First-principles data

## SnCs2O2 in P-1
TPSS results
remark: doubtful: it includes the strain energy of another functional's geometry
formation energy: -1.40 eV/atom

## Cd2PtPd2S8 in C2/m
SG4 results
remark: doubtful
hole mass (harmonic mean over directions): 2.394 m_e

## CH4N2Se in P4/nmm
HSE06+D3 results
calculated band gap: 4.78 eV

## HfS3 in Cmcm, +1% biaxial strain in the (010) plane
HSE06+D3 results
volume: 21.3 Å³/atom

## Ti2HfSi3 in C2/c
r2SCAN meta-GGA results
density: 6.387 g/cm³
mean distance to the nearest neighbour: 2.485 Å
lattice constant a: 8.113 Å
lattice constant b: 9.516 Å
lattice constant c: 5.115 Å
β of the conventional cell: 109.2 °

## Ni3Cu3Sc5Mg in Imm2
PET-OMat-S (machine-learned potential) results
volume: 16.2 Å³/atom

## I2Br in C2, [100] axis strained uniaxially by -0.5%
r2SCAN+D3(BJ) results
electron effective mass: 0.80 m_e

## Ag6Si in P4/mmm
DFT (PBEsol) results
density of states within about 0.2 eV of the Fermi level: 0.316 states/eV per atom

## Hg4SnSeTe4 in Imm2
optB88-vdW results
formation energy: -0.15 eV/atom

## GaTiCl6 in R-3
r2SCAN meta-GGA results
elastic constant C33: 84.50 GPa
elastic constant C44: 34.34 GPa
Poisson's ratio (Hill average): 0.175
longitudinal speed of sound in a polycrystal: 4.750 km/s
transverse speed of sound in a polycrystal: 2.980 km/s
elastic Debye temperature: 348.6 K

## Al3Ga4Sb3As4 in Imm2
r2SCAN meta-GGA results
volume: 25.4 Å³/atom

## Mo2ZrO8 in P-3m1
HSE06+D3(BJ) results
formation energy: -2.37 eV/atom

## ScIr2Cd in Fm-3m
DFT (PBEsol) results
formation energy: -0.36 eV/atom

## ordered Sn2Ge0.5Si0.5C in Pm, under an applied pressure of 8 GPa
HSE06 hybrid DFT results
density of states within about 0.2 eV of the Fermi level: 0.150 states/eV per atom

## FeTa5 in P4/mmm
MACE-MPA-0 (machine-learned potential) results
shear modulus (Hill average): 54.43 GPa
Young's modulus (Hill average): 151.2 GPa
elastic constant C11: 306.3 GPa
elastic constant C12: 209.2 GPa
elastic constant C13: 176.4 GPa
elastic constant C33: 302.4 GPa

## Al2Cu2PtIrHf2 in Fmm2
MS0 results
remark: doubtful: it includes the strain energy of another functional's geometry
formation energy: -0.70 eV/atom

## B5PAs2Sb2 in I-4m2
SCAN+rVV10 results
volume: 14.8 Å³/atom

## NiBaSe2O8 in R-3
DFT-LDA results
formation energy: -1.38 eV/atom

## stannite SnZnAg2S4, under an applied pressure of 6 GPa
DFT (PBEsol) results
volume: 20.6 Å³/atom

## AlZn2CuTe4 in Ama2
r2SCAN0 results
calculated band gap: 2.39 eV

## CdSrSSe in R3m
DFT (PBEsol) results
elastic constant C33: 86.09 GPa
elastic constant C44: 24.21 GPa
Poisson's ratio (Hill average): 0.338
longitudinal speed of sound in a polycrystal: 4.096 km/s
transverse speed of sound in a polycrystal: 2.024 km/s
elastic Debye temperature: 233.2 K

## Ba2MnZn2As2O2 in I4/mmm, spins alternating (001) planes
PBEsol+SOC results
magnetic moment: 0.00 μB/atom

## PtRh2Sc3 in P4/mmm
HSE03 results
calculated band gap: 0.00 eV

## B7NP6 in I-4m2, ε_biax = -1.5% in the (001) plane
r2SCAN meta-GGA results
volume: 10.5 Å³/atom